Calculated properties

According to HISS, interstitial O near the interface of SiO2 on the polar faces of 4H-SiC (3.1 Å into the amorphous SiO2 from interface 1, the Si face, (0001), of 4H-SiC against SiO2, bonded to 1 O + 1 Si at charge 0, bonded to 2 Si at charge -2) (remark: one site in one model; a metastable level in HSE06; the same calculation in HSE06 missed its lab check) has a transition level above valence band of 4H-SiC (0/-1) of 2.20 eV and a transition level above valence band of 4H-SiC (-1/-2) of 1.38 eV.